a freestanding ZrO2 membrane with (100) faces and 6 cation layers, derived from the antipolar orthorhombic Pbca polymorph (hkl in the 10.1 × 5.3 × 5.1 Å cell setting, 3 H2O/27 Å² adsorbed on each face) was studied in r2SCAN+rVV10 (remark: not checked against measurements), where its surface stress σs parallel to the 5.08 Å side of the cell (+ tensile, − compressive) equals -1.23 N/m, its surface stress perpendicular to the 5.08 Å cell edge (tensile positive) equals -1.13 N/m and its surface shear stress magnitude along the 5.08 Å cell vector equals 0.31 N/m.